Computed values

r2SCAN+rVV10 with HSE06 band edges predicts that body-centered cubic W(110)/tetragonal PbTiO3(100) (remark: this method failed a lab check: a barrier's change between two metals on one substrate) has an electron barrier of 0.29 eV and a hole barrier of 2.56 eV.
HSE predicts that Sn in place of Si at the interface of NiSi(100) on Si(111) (1.3×10¹⁴ per cm²) (remark: an idealized interface; the same calculation in r2SCAN failed its lab check) has an electron barrier of 0.40 eV and a hole barrier of 0.75 eV.
r2SCAN+rVV10 with HSE06 band edges predicts that monolayer PdSe2 on NiSi2(111) (remark: the sheet didn't stay whole; this method failed a lab check: a barrier's change between two contacts, against spectra) has an electron barrier of 0.962 eV and a hole barrier of 1.283 eV.
r²SCAN gives Pt substituting for Ni at the NiGe(001)/Ge(001) interface (1.03×10¹⁴ cm⁻²) (remark: the Fermi level reaches a band edge; an idealized interface; this method failed its lab check) an electron barrier of 0.38 eV and a hole barrier of -0.03 eV.
r2SCAN with HSE06 band edges gives a Nb5Si3/Si(111) Schottky contact, with interfacial As (remark: this method failed its lab check) an electron barrier of 0.35 eV and a hole barrier of 0.77 eV.
r2SCAN with HSE06 band edges predicts that a HfMo2/CdZnTe2(001) Schottky contact (remark: this method failed its lab check) has an electron barrier of 0.74 eV and a hole barrier of 0.74 eV.
r2SCAN+rVV10 with HSE06 band edges gives P-3m1 PdTe2(0001) on I41/amd TiO2(101) (remark: this method failed a lab check: a barrier's change between two metals on one substrate) an electron barrier of 0.33 eV and a hole barrier of 3.26 eV.
r2SCAN+rVV10 with HSE06 band edges predicts that the Zr(0001)/BiOCl(001) interface has an electron barrier of 0.54 eV.